Calculated properties

When ScFeCo4Ga2 (I4_1/amd) is calculated with GGA-PBEsol, the volume is 11.9 Å³ per atom.
We ran phonons alone in r2SCAN, at 300 K on Co2InP (Pmmn) (spin-orbit: if heavy) and found that its phonon-limited resistivity at 300 K is 12.60 μΩ cm and its mean free path of electrons at 300 K in r2SCAN, with any correction for spin-orbit coupling is 10.9 nm.
When GaVO4 (P-1) is calculated with r2SCAN meta-GGA, the formation energy is -2.29 eV per atom.
We ran rev-vdW-DF2 on IrAl2 (Fm-3m) and found that its volume is 16.9 Å³ per atom.
When Li2In2AlGe2As (Cc) is calculated with r2SCAN with the gap of HSE06, with independent particles, the film's extinction coefficient k at 365 nm is 2.50 and the film's refractive index n at 365 nm is 4.10.
We ran r2SCAN meta-GGA on Pd6SiSe2 (P-62m) (spin-orbit: if heavy) and found that its phonon-limited resistivity at 300 K along the best direction in r2SCAN, with any correction for spin-orbit coupling is 82.64 μΩ cm, its ratio of the highest to the lowest resistivity by direction in r2SCAN, with any correction for spin-orbit coupling is 1.70, its phonon-limited resistivity at 77 K by Ziman's formula in r2SCAN, with any correction for spin-orbit coupling is 25.86 μΩ cm, its rise of the phonon-limited resistivity with temperature at 300 K in r2SCAN, with any correction for spin-orbit coupling is 0.341 % per K, its Drude lifetime of the electrons at 300 K in r2SCAN, with any correction for spin-orbit coupling is 4.0 fs and its plasma energy in r2SCAN, with any correction for spin-orbit coupling is 3.29 eV.
When MoAlGe (P3112) is calculated with r2SCAN meta-GGA, the magnetic moment is 0.00 μB per atom.
When Rb3Ag2GaSe4 (P2_1/c) (temperature: 300) is calculated with Boltzmann equation in PET-MAD, on a structure that the potential relaxed and DFT didn't, the share of the lattice thermal conductivity that is tunnelling between modes at 300 K by the Boltzmann equation in a learned potential is 57.91 %, the share of the heat-carrying phonons' scattering that is by four-phonon collisions at 300 K by the Boltzmann equation in a learned potential is 15.7 %, the free path beyond which half of the heat is carried at 300 K by the Boltzmann equation in a learned potential is 4.0 nm, the lattice thermal conductivity along a at 300 K by the Boltzmann equation in a learned potential is 0.25 W/(m K), the lattice thermal conductivity along b at 300 K by the Boltzmann equation in a learned potential is 0.29 W/(m K) and the lattice thermal conductivity along c at 300 K by the Boltzmann equation in a learned potential is 0.27 W/(m K).